tetragonal ThAc$_{2}$O$_{4}$Br$_{2}$ (space group I4/mmm)
functional: r²SCAN+rVV10
shear modulus: 42 GPa
tensile modulus: 103 GPa

monoclinic Sn$_{6}$Pt$_{6}$Ta$_{5}$ (space group Cm)
functional: DFT (PBE)
calculated energy gap: 0.00 eV